## intermetallic Ca2LaIr [Pnma, #62], (1 0 0) facet, 11.3 Å thick
HSE06 results
remark: doubtful: it includes the strain energy of another functional's geometry
surface energy: 0.8 J/m²

## InPoRb [Cmcm, #63], (0 0 1) facet, 8.3 Å thick
r2SCAN results
surface energy: 0.3 J/m²

## lead tin selenide PbSnSe2 [P4/nmm, #129], (1 0 1) facet, 8.0 Å thick
PBEsol results
surface energy: 0.4 J/m²

## ILi2O6Y [R-3, #148], (11-20) facet, 7.7 Å thick
SG4 results
remark: doubtful: it includes the strain energy of another functional's geometry
surface energy: 1.4 J/m²

## scandium palladium aluminum silicide Sc3Pd2Al3Si [P-62m, #189], (10-10) facet, 6.1 Å thick
BLYP results
remark: doubtful: it includes the strain energy of another functional's geometry
surface energy: 1.1 J/m²

## intermetallic Au8CuIn2 [Immm, #71], (0 0 1) facet, 17.7 Å thick
PET-MAD-S 1.6 (machine-learned potential) results
surface energy: 0.8 J/m²

## intermetallic HfPd2Au [P4/mmm, #123], (1 1 0) facet, 7.3 Å thick
BLYP results
remark: doubtful: it includes the strain energy of another functional's geometry
surface energy: 0.7 J/m²

## potassium calcium bromide (KCaBr3) [R-3, #148], (11-20) facet, 7.6 Å thick
PET-OMat-S+D3(BJ) (machine-learned potential) results
surface energy: 0.3 J/m²

## intermetallic TaV4Mo5 [P4/mmm, #123], (1 1 0) facet, 8.7 Å thick
HSE06 results
remark: doubtful: it includes the strain energy of another functional's geometry
surface energy: 2.9 J/m²

## palladium zirconium antimonide PdZrSb2 [P4/nmm, #129], (1 0 0) facet, 4.2 Å thick
r²SCAN+SOC results
remark: doubtful: it includes the strain energy of another functional's geometry
surface energy: 0.7 J/m²

## intermetallic Mn3Co [I4/mmm, #139], (1 0 0) facet, 6.9 Å thick
MACE-MPA-0 (machine-learned potential) results
surface energy: 2.5 J/m²

## YbGa2Al2 [I4/mmm], (100) surface, 6.2 Å film
PBEsol results
surface energy: 1.1 J/m²

## intermetallic TiRu3Al2 [Cmmm, #65], (0 1 0) facet, 12.7 Å thick
OFR2 results
remark: doubtful: it includes the strain energy of another functional's geometry
surface energy: 2.3 J/m²

## cesium thallium niobium telluride CsTl2NbTe4 [I-42m, #121], (0 0 1) facet, 4.5 Å thick
PBEsol results
surface energy: 0.1 J/m²

## GeMoSi [P4/nmm, #129], (1 0 0) facet, 6.8 Å thick
r2SCAN results
surface energy: 2.1 J/m²

## tolovkite (IrSSb), (0 0 1) facet, 6.0 Å thick
HSE06 results
surface energy: 1.2 J/m²

## gold zinc germanide AuZnGe [F-43m, #216], (1 1 0) facet, 4.3 Å thick
r²SCAN+SOC results
remark: doubtful: it includes the strain energy of another functional's geometry
surface energy: 0.9 J/m²

## Ag2Cr2S6Si [C2/m, #12], (0 1 0) facet, 15.4 Å thick
MS1 results
remark: not the ground state; doubtful: it includes the strain energy of another functional's geometry
surface energy: 0.7 J/m²

## zirconium palladium selenide Zr2PdSe6 [C2/m, #12], (0 0 1) facet, 10.1 Å thick
PBEsol results
surface energy: 0.8 J/m²

## potassium manganese fluoride (KMnF3) [P2_1/m, #11], (0 0 1) facet, 8.8 Å thick
r2SCAN results
remark: not the ground state; doubtful: it includes the strain energy of another functional's geometry
surface energy: 0.6 J/m²

## intermetallic RhCoNiAl3 [P3m1, #156], (11-20) facet, 8.2 Å thick
PET-OMat-S (machine-learned potential) results
surface energy: 1.6 J/m²

## Mg3Zr4 [P63/m], (0001) surface, 7.5 Å film
PBEsol results
surface energy: 1.3 J/m²

## nickel zinc nitride Ni6Zn2N [Fm-3m, #225], (1 1 1) facet, 12.5 Å thick
PBEsol results
surface energy: 2.0 J/m²

## nickel silicide Ni3Si4 [R-3m, #166], (11-20) facet, 7.2 Å thick
SevenNet-l3i5 (machine-learned potential) results
surface energy: 1.5 J/m²

## NiNbP2 [P63/mmc], (11-20) surface, 8.4 Å film
HSE06 results
remark: doubtful: it includes the strain energy of another functional's geometry
surface energy: 2.0 J/m²

## intermetallic Ni5CuAl4 [P4/mmm, #123], (1 1 0) facet, 8.1 Å thick
PBEsol results
surface energy: 1.8 J/m²

## nickel stannate (NiSnO3) [R-3, #148], (0001) facet, 9.2 Å thick
PBEsol results
surface energy: 1.6 J/m²

## silver zinc fluoride Ag2ZnF5 [Cmcm, #63], (1 1 0) facet, 8.0 Å thick
SevenNet-0 (machine-learned potential) results
surface energy: 0.1 J/m²

## Mg2Ga [P63/mmc], (0001) surface, 21.6 Å film
PET-OMAD-S (machine-learned potential) results
surface energy: 0.5 J/m²

## intermetallic Zr4CoPt [I422, #97], (1 0 0) facet, 9.7 Å thick
LDA results
remark: doubtful: it includes the strain energy of another functional's geometry
surface energy: 2.3 J/m²

## intermetallic Sr4Zn [I4/m, #87], (1 0 1) facet, 11.2 Å thick
PET-MAD-S 1.6 (machine-learned potential) results
surface energy: 0.5 J/m²

## intermetallic Pt4Au5 [I4/mmm, #139], (1 1 0) facet, 6.0 Å thick
SG4 results
remark: doubtful: it includes the strain energy of another functional's geometry
surface energy: 2.0 J/m²